Calculated properties

r2SCAN predicts that a near-interface V_O–H defect in the m-HfO2(001)/a-SiO2 stack (2.0 Å into the amorphous SiO2 from interface 1) (remark: one site in one model; shallow levels aren't counted; the passivant doesn't stay bonded at the defect; includes a wider rearrangement of the stack) has a stable charge with the Fermi level at the VBM of monoclinic HfO2 of 3 e and a stable charge with the Fermi level at the CBM of monoclinic HfO2 of -1 e.